Computed values

An O atom (neighbours Ga at 1.82 Å (which has 4 O), Zn at 2.02 Å (5 O), In at 2.08 Å (5 O); 2.38 Å from the defect) at an O vacancy (charge +2; the missing O was bonded to 1 In and 2 Ga; nearest metals In at 2.3 Å, Ga at 2.5 Å, Zn at 2.9 Å, Ga at 3.1 Å and Ga at 3.5 Å) in low-density a-InGaZnO4 model with ρ = 5.53 g·cm⁻³ (broadening = 1 eV, energy calibrated to expt. ZnO peak) was studied in r2SCAN with a full core hole (remark: not checked against measurements; a learned potential made the glass), where its O K-edge absorption intensity at the top of peak 1 of 2 (as a cross section) equals 0.99 Mb and its oxygen K-edge photoabsorption cross section at peak 2 of 2 equals 0.84 Mb.